We ran GGA-PBEsol on neutral Sn on the Ni site (site 1 of 4) in tetragonal Cr2Ni9Sn (P4/mmm) (48-atom simulation cell) and found that its density of states within about 0.4 eV of the Fermi level is 1.060 states/eV per atom, its spin polarisation near the Fermi level is 48.87 %, its net spin moment of the cell is 18.39 μB and its largest spin moment on one atom is 1.970 μB.
We ran r²SCAN on trigonal Y21Se13Cl (P3) and found that its density of states within about 0.4 eV of the Fermi level is 0.666 states/eV per atom.
We ran HSEsol on Tl substituting for Mg in Mg2Pt (I4/mcm) (1 in 16) and found that its density of states within about 0.4 eV of the Fermi level is 0.274 states/eV per atom.
We ran GGA-PBEsol on neutral Ru on the Ti site in tetragonal TiWRu3Co3 (P-4m2) (32-atom simulation cell) and found that its density of states within about 0.4 eV of the Fermi level is 1.044 states/eV per atom.
When monoclinic Ba6NO3F2 (C2/m) is calculated with r2SCAN+SOC, the density of states within about 0.4 eV of the Fermi level is 0.193 states/eV per atom.
We ran r2SCAN+rVV10 on a neutral interstitial C atom in hexagonal YScB4 (P6/mmm) (24-atom simulation cell) and found that its density of states within about 0.4 eV of the Fermi level is 0.262 states/eV per atom.
When a substitutional La impurity at the Ca site in hexagonal CaC6 (P6_3/mmc) (1 of 8 replaced) is calculated with r2SCAN+SOC, the density of states within about 0.4 eV of the Fermi level is 0.197 states/eV per atom.
We ran HSE on a substitutional I impurity at the S site (site 3 of 4) in monoclinic TiMoS2Se2 (Pm) (with 25% iodine) and found that its density of states within about 0.4 eV of the Fermi level is 0.443 states/eV per atom.
When neutral Pt on the Rh site in tetragonal YScRhPt (P4mm) (32-atom simulation cell) is calculated with GGA-PBEsol, the density of states within about 0.4 eV of the Fermi level is 0.578 states/eV per atom.
When a neutral missing Mo atom (site 3 of 3) in monoclinic TaW3Mo3N7 (Cm) (42-atom simulation cell) is calculated with GGA-PBEsol, the density of states within about 0.4 eV of the Fermi level is 0.406 states/eV per atom.
When güggenite (MgCu2O3) is calculated with AM05, the density of states within about 0.4 eV of the Fermi level is 0.359 states/eV per atom.
We ran r²SCAN on a substitutional Mn impurity at the Cr site in tetragonal Fe2CrCSn (P4/mmm) (with 25% manganese) and found that its density of states within about 0.4 eV of the Fermi level is 0.700 states/eV per atom, its spin polarisation near the Fermi level is -23.33 %, its net spin moment of the cell is 19.83 μB and its largest spin moment on one atom is 2.315 μB.
We ran rev-vdW-DF2 on triclinic Sr2Ca3Zn2 (P-1) and found that its density of states within about 0.4 eV of the Fermi level is 1.148 states/eV per atom.
When a neutral missing Cu atom in rhombohedral Y2Rh3Cu (R-3m) (24-atom simulation cell) is calculated with r²SCAN, the density of states within about 0.4 eV of the Fermi level is 0.772 states/eV per atom.
When tetragonal In4GaAs5 (I4/m) is calculated with r²SCAN, the density of states within about 0.4 eV of the Fermi level is 0.482 states/eV per atom.
We ran HSE06+D3(BJ) on a substitutional Sb impurity at the Hf site in monoclinic Hf2TiSe4Te2 (C2/m) (1 of 6 replaced) and found that its density of states within about 0.4 eV of the Fermi level is 0.168 states/eV per atom.
We ran LDA (VWN) on a substitutional Rh impurity at the Co site in cubic Nb3Co (Pm-3n) (1 of 8 replaced) and found that its density of states within about 0.4 eV of the Fermi level is 1.061 states/eV per atom.
When a neutral Co vacancy in CrCo3 (P63/mmc) (24-atom cell) is calculated with GGA-PBEsol (remark: doubtful), the density of states within about 0.4 eV of the Fermi level is 1.127 states/eV per atom, the spin polarisation near the Fermi level is -14.71 %, the net spin moment of the cell is 4.119 μB and the largest spin moment on one atom is 0.847 μB.
When the neutral Au self-interstitial in orthorhombic AuAg4In7 (Amm2) (24-atom simulation cell) is calculated with GGA-PBEsol, the density of states within about 0.4 eV of the Fermi level is 0.347 states/eV per atom.
We ran r²SCAN on tetragonal V2In (I4/mmm) and found that its density of states within about 0.4 eV of the Fermi level is 0.777 states/eV per atom, its shear modulus (Hill average) is 90.42 GPa, its Young's modulus (Hill average) is 224.5 GPa, its elastic constant C11 is 244.2 GPa, its elastic constant C12 is 117.9 GPa and its elastic constant C13 is 92.13 GPa.
When monoclinic Au2GaTe3 (Cc) is calculated with r2SCAN+SOC, the density of states within about 0.4 eV of the Fermi level is 0.370 states/eV per atom.
We ran HSE03 on monoclinic Sc4BiAs2 (P2_1/m) and found that its density of states within about 0.4 eV of the Fermi level is 0.481 states/eV per atom.
When tetragonal MgHfZn2 (P4/mmm) is calculated with GGA-PBEsol, the density of states within about 0.4 eV of the Fermi level is 0.377 states/eV per atom.
We ran optPBE-vdW on PdAu3In (C2/c) and found that its density of states within about 0.4 eV of the Fermi level is 0.293 states/eV per atom.